Calculated properties

HfSiO4 (I-4m2), +0.75% biaxial strain in the (001) plane | SevenNet-l3i5 (machine-learned potential) | E(ε) − E(0): 1.137 meV per atom | mean biaxial stress (tension positive): 2.094 GPa
monoclinic WMo3S5Se3 (Pm), +2% uniaxial strain along [010] | GFN1-xTB (tight binding) (remark: doubtful: it relaxed to a cell whose proportions differ from the given one's by over 8%) | E(ε) − E(0): 3.143 meV per atom | σ_uniaxial (tensile > 0): 2.684 GPa